At the HSE06-D3(BJ)//r2SCAN+rVV10 level, the ligand transfer F* + SiHCl(CH3)2 → Cl* + SiHF(CH3)2, which hands Cl to the added Hf atom (originally bonded to 6 F) on HfF4(100) with one added HfF4 unit (1.52 nm² cell) (remark: not checked against measurements) shows an energy of the deepest minimum found relative to the separated reactants of -1.15 eV and an E(separated products) − E(most strongly bound state found) of 1.02 eV.
According to rev-vdW-DF2//r2SCAN+rVV10, the ligand transfer F* + Al(NMe2)3 → NMe2* + AlF(NMe2)2, which hands NMe2 to a top Zn atom (originally bonded to 4 F and 1 O) on fluorinated wurtzite ZnO(10-10), with 11.9 F per nm² (1.34 nm² cell) (remark: not checked against measurements; its electronic state is in doubt; the surface is metastable, as it has a lower form) has an energy of the deepest minimum found relative to the separated reactants of -3.03 eV and an E(separated products) − E(most strongly bound state found) of 1.90 eV.
According to rev-vdW-DF2//r2SCAN+rVV10, the ligand transfer F* + SiHCl(CH3)2 → Cl* + SiHF(CH3)2, which hands Cl to a top Al atom (originally bonded to 6 F) on α-AlF3(01-12) at the hexacoordinated surface site (1.92 nm² cell) (remark: not checked against measurements) has an energy of the deepest minimum found relative to the separated reactants of -1.46 eV and an E(separated products) − E(most strongly bound state found) of 1.44 eV.